InGaZnO4 (amorphous, quench rate = 270 K/ps), O atom (neighbours Ga at 1.92 Å (which has 4 O), In at 2.19 Å (3 O), In at 2.34 Å (5 O), In at 2.40 Å (6 O); 2.75 Å from the defect) at an O vacancy holding one H (charge 0; as H on metal; the missing O was bonded to 2 In and 2 Zn; nearest metals Zn at 1.9 Å, In at 2.0 Å, In at 2.5 Å, Zn at 2.8 Å and In at 3.5 Å); LAK on r²SCAN geometries (remark: not checked against measurements; a learned potential made the glass; this form is never the stable one in HSE06); oxygen-17 isotropic hyperfine coupling (HFC): -32.3 MHz; smallest-magnitude principal component of the oxygen-17 hyperfine interaction: -22.3 MHz; principal value of A(¹⁷O) with the second-largest magnitude: -22.6 MHz; ¹⁷O hyperfine tensor eigenvalue of greatest magnitude: -51.9 MHz
amorphous In-Ga-Zn oxide (In:Ga:Zn = 1:4:1), O atom (neighbours Ga at 1.87 Å (which has 3 O), Ga at 1.89 Å (4 O), In at 2.21 Å (5 O); 2.8 Å from the defect) at an O vacancy (charge +1; the missing O was bonded to 3 Ga; nearest metals Ga at 1.7 Å, Ga at 2.1 Å, Ga at 2.4 Å, Ga at 3.4 Å and In at 3.6 Å); DFT (r2SCAN) (remark: not checked against measurements; a learned potential made the glass; this form is never the stable one in HSE06); oxygen-17 isotropic hyperfine coupling (HFC): -41.6 MHz; smallest-magnitude principal component of the oxygen-17 hyperfine interaction: -34.9 MHz; principal value of A(¹⁷O) with the second-largest magnitude: -35.0 MHz; ¹⁷O hyperfine tensor eigenvalue of greatest magnitude: -55.0 MHz
a-InGaZnO (In:Ga:Zn = 1:1:2), O atom (neighbours Zn at 1.88 Å (which has 3 O), Zn at 1.95 Å (4 O), In at 2.17 Å (6 O); H at 2.28 Å; 2.28 Å from the defect) with the most spin in its sphere at interstitial H (charge 0; as H on metal; nearest metals Zn at 1.7 Å, Zn at 2.0 Å, Ga at 2.6 Å, Ga at 3.3 Å and In at 3.3 Å); HSE06 on r²SCAN geometries (remark: a learned potential made the glass; the structure isn't a minimum in HSE06; this form is never the stable one in HSE06); oxygen-17 isotropic hyperfine coupling (HFC): -23.0 MHz; smallest-magnitude principal component of the oxygen-17 hyperfine interaction: 32.0 MHz; principal value of A(¹⁷O) with the second-largest magnitude: 33.0 MHz; ¹⁷O hyperfine tensor eigenvalue of greatest magnitude: -135 MHz
amorphous GaZnO_x (Ga/Zn = 5/1), O atom (neighbours Ga at 1.88 Å (which has 4 O), Ga at 1.92 Å (3 O), Ga at 1.92 Å (5 O); 2.74 Å from the defect) at an O vacancy (charge +1; the missing O was bonded to 2 Ga and 1 Zn; nearest metals Ga at 1.6 Å, Zn at 2.0 Å, Ga at 2.5 Å, Ga at 2.8 Å and Ga at 3.2 Å); LAK on r²SCAN geometries (remark: not checked against measurements; a learned potential made the glass; this form is never the stable one in HSE06); oxygen-17 isotropic hyperfine coupling (HFC): -77.7 MHz; smallest-magnitude principal component of the oxygen-17 hyperfine interaction: -67.3 MHz; principal value of A(¹⁷O) with the second-largest magnitude: -67.5 MHz; ¹⁷O hyperfine tensor eigenvalue of greatest magnitude: -98.3 MHz
amorphous GaZnO_x (Ga/Zn = 1/1), O atom (neighbours Ga at 1.87 Å (which has 4 O), Ga at 1.89 Å (3 O), Zn at 2.01 Å (5 O); 3.03 Å from the defect) at an O vacancy holding one H (charge 0; as H on metal; the missing O was bonded to 1 Ga and 3 Zn; nearest metals Zn at 1.7 Å, Zn at 2.0 Å, Ga at 2.2 Å, Zn at 2.7 Å and Ga at 3.3 Å); HSE06 on r²SCAN geometries (remark: not checked against measurements; a learned potential made the glass; this form is never the stable one in HSE06); oxygen-17 isotropic hyperfine coupling (HFC): -101 MHz; smallest-magnitude principal component of the oxygen-17 hyperfine interaction: -77.0 MHz; principal value of A(¹⁷O) with the second-largest magnitude: -78.0 MHz; ¹⁷O hyperfine tensor eigenvalue of greatest magnitude: -147 MHz
amorphous Ga2O3, O atom (neighbours Ga at 1.85 Å (which has 3 O), Ga at 1.87 Å (5 O), Ga at 1.95 Å (5 O); 3.43 Å from the defect) at an O vacancy holding one H (charge 0; as H on metal; the missing O was bonded to 3 Ga; nearest metals Ga at 1.8 Å, Ga at 2.2 Å, Ga at 2.2 Å, Ga at 3.0 Å and Ga at 3.2 Å); LAK on r²SCAN geometries (remark: not checked against measurements; a learned potential made the glass; this form is never the stable one in HSE06); oxygen-17 isotropic hyperfine coupling (HFC): -48.1 MHz; smallest-magnitude principal component of the oxygen-17 hyperfine interaction: -40.6 MHz; principal value of A(¹⁷O) with the second-largest magnitude: -41.0 MHz; ¹⁷O hyperfine tensor eigenvalue of greatest magnitude: -62.6 MHz
a-InGaZnO (In:Ga:Zn = 1:3:6), O atom (neighbours Ga at 1.84 Å (which has 4 O), Zn at 1.88 Å (3 O), Zn at 1.97 Å (5 O); 2.45 Å from the defect) at interstitial H (charge 0; as H on metal; nearest metals Zn at 1.7 Å, Zn at 1.7 Å, Ga at 2.8 Å, Zn at 2.8 Å and Zn at 3.1 Å); DFT (r2SCAN) (remark: a learned potential made the glass; the structure isn't a minimum in HSE06; this form is never the stable one in HSE06); oxygen-17 isotropic hyperfine coupling (HFC): -23.2 MHz; smallest-magnitude principal component of the oxygen-17 hyperfine interaction: -2.8 MHz; principal value of A(¹⁷O) with the second-largest magnitude: -3.2 MHz; ¹⁷O hyperfine tensor eigenvalue of greatest magnitude: -63.7 MHz
amorphous In-Ga oxide (In:Ga = 1:5), O atom (neighbours Ga at 1.89 Å (which has 5 O), Ga at 2.04 Å (6 O), Ga at 2.08 Å (5 O), In at 2.09 Å (5 O); 2.72 Å from the defect) at an O vacancy (charge +1; the missing O was bonded to 2 In and 2 Ga; nearest metals Ga at 2.1 Å, In at 2.2 Å, In at 2.2 Å, Ga at 2.6 Å and Ga at 3.1 Å); DFT (r2SCAN) (remark: not checked against measurements; a learned potential made the glass; this form is never the stable one in HSE06); oxygen-17 isotropic hyperfine coupling (HFC): -55.6 MHz; smallest-magnitude principal component of the oxygen-17 hyperfine interaction: -44.5 MHz; principal value of A(¹⁷O) with the second-largest magnitude: -45.0 MHz; ¹⁷O hyperfine tensor eigenvalue of greatest magnitude: -77.3 MHz
amorphous In-Zn oxide (In:Zn = 1:2), O atom (neighbours Zn at 1.89 Å (which has 4 O), In at 2.04 Å (5 O), In at 2.17 Å (5 O); 2.78 Å from the defect) at an O vacancy (charge +1; the missing O was bonded to 3 In and 2 Zn; nearest metals Zn at 1.8 Å, In at 2.2 Å, In at 2.4 Å, Zn at 2.5 Å and In at 2.7 Å); DFT (r2SCAN) (remark: not checked against measurements; a learned potential made the glass; it may ionize in a larger cell; this form is never the stable one in HSE06); oxygen-17 isotropic hyperfine coupling (HFC): -25.6 MHz; smallest-magnitude principal component of the oxygen-17 hyperfine interaction: -18.7 MHz; principal value of A(¹⁷O) with the second-largest magnitude: -18.9 MHz; ¹⁷O hyperfine tensor eigenvalue of greatest magnitude: -39.1 MHz
a-InGaZnO (In:Ga:Zn = 1:1:4), O atom (neighbours Ga at 1.84 Å (which has 3 O), Ga at 1.86 Å (4 O), Zn at 2.03 Å (4 O); 2.85 Å from the defect) at an O vacancy (charge +1; the missing O was bonded to 2 Ga and 2 Zn; nearest metals Ga at 1.8 Å, Ga at 1.9 Å, Zn at 2.5 Å, Zn at 2.7 Å and Zn at 3.3 Å); DFT (r2SCAN) (remark: not checked against measurements; a learned potential made the glass; it may ionize in a larger cell; this form is never the stable one in HSE06); oxygen-17 isotropic hyperfine coupling (HFC): -52.5 MHz; smallest-magnitude principal component of the oxygen-17 hyperfine interaction: -44.8 MHz; principal value of A(¹⁷O) with the second-largest magnitude: -45.1 MHz; ¹⁷O hyperfine tensor eigenvalue of greatest magnitude: -67.8 MHz